Simulation summary

At the r2SCAN + spin-orbit coupling level, holes in Ag2AuPS4 in Fmm2 shows a 600 K Seebeck coefficient when doped to 1e+18 carriers per cubic centimeter of 648 μV/K, a 600 K Seebeck coefficient when doped to 1e+19 carriers per cubic centimeter of 451 μV/K, a 600 K Seebeck coefficient when doped to 1e+20 carriers per cubic centimeter of 264 μV/K and a 600 K Seebeck coefficient when doped to 1e+21 carriers per cubic centimeter of 126 μV/K.
According to HSE06 + spin-orbit coupling, electron transport in TeO3 in Pnma, orthorhombic has a 600 K Seebeck coefficient when doped to 1e+18 carriers per cubic centimeter of -519 μV/K, a 600 K Seebeck coefficient when doped to 1e+19 carriers per cubic centimeter of -323 μV/K and a 600 K Seebeck coefficient when doped to 1e+20 carriers per cubic centimeter of -145 μV/K.
At the HSE06 + spin-orbit coupling level, electron transport in InCu3BaS4 in Ama2, orthorhombic shows a 600 K Seebeck coefficient when doped to 1e+18 carriers per cubic centimeter of -415 μV/K, a 600 K Seebeck coefficient when doped to 1e+19 carriers per cubic centimeter of -224 μV/K and a 600 K Seebeck coefficient when doped to 1e+20 carriers per cubic centimeter of -78 μV/K.
At the r2SCAN + spin-orbit coupling level, p-type carriers in SrBa8B6N12 in Pm-3m, cubic shows a 600 K Seebeck coefficient when doped to 1e+18 carriers per cubic centimeter of 744 μV/K, a 600 K Seebeck coefficient when doped to 1e+19 carriers per cubic centimeter of 545 μV/K, a 600 K Seebeck coefficient when doped to 1e+20 carriers per cubic centimeter of 350 μV/K and a 600 K Seebeck coefficient when doped to 1e+21 carriers per cubic centimeter of 171 μV/K.